First-principles data

## amorphous mixed oxide of indium, gallium and zinc in the atomic proportions 10:1:1, In atom (bonded to 6 O; 3.42 Å from the defect) at an O vacancy holding two H (charge 0; as two H on metals; the missing O was bonded to 4 In; nearest metals In at 2.1 Å, In at 2.2 Å, In at 2.3 Å, In at 2.3 Å and In at 3.4 Å)
DFT-r2SCAN results
remark: such values missed their lab check, which had only other elements; a learned potential made the glass
¹¹⁵In nuclear quadrupole coupling constant (C_Q): 122 MHz
quadrupolar asymmetry: 0.43

## a-InGaZnO4 (cooling rate 270 K/ps), In atom (bonded to 6 O; 3.85 Å from the defect) at an O vacancy holding one H (charge +1; as H on metal; the missing O was bonded to 1 In and 3 Zn; nearest metals Zn at 1.9 Å, Zn at 2.3 Å, In at 2.6 Å, Zn at 2.9 Å and Ga at 3.2 Å)
LAK on r2SCAN geometries results
remark: such values missed their lab check, which had only other elements; a learned potential made the glass; includes a lasting rearrangement of the glass
¹¹⁵In nuclear quadrupole coupling constant (C_Q): 249 MHz